We ran r2SCAN+U on Cu$_{4}$MgTa$_{3}$O$_{12}$ (space group R3) and found that its formation energy is -2.23 eV per atom.

We ran Boltzmann equation in PET-MAD, on a structure that the potential relaxed and DFT didn't on Ru$_{2}$TiGe (space group Fm$\bar{3}$m) (temperature: 300) and found that its mean lattice thermal conductivity with one isotope of each element at 300 K by the Boltzmann equation in a learned potential is 32.79 W/(m K), its share of the lattice thermal conductivity that is tunnelling between modes at 300 K by the Boltzmann equation in a learned potential is 0.62 %, its share of the heat-carrying phonons' scattering that is by four-phonon collisions at 300 K by the Boltzmann equation in a learned potential is 11.9 % and its free path beyond which half of the heat is carried at 300 K by the Boltzmann equation in a learned potential is 31.8 nm.

We ran r²SCAN on LiGa$_{2}$ (space group Imma) and found that its ratio of the second-greatest to the greatest of the three principal plasma energies is 0.89, its share of sunlight that a flat surface absorbs is 38 %, its transmittance of daylight through a film 10 nm thick is 19 %, its plasmonic quality −ε1/ε2 at 300 nm is 1.15, its reflectance at 300 nm is 67 % and its contrast of the reflectance between polarisations at 300 nm is 13 points.

When HoNb$_{3}$O$_{6}$ (space group Cm) (NSP calculation) is calculated with r²SCAN, the bulk modulus is 175 GPa.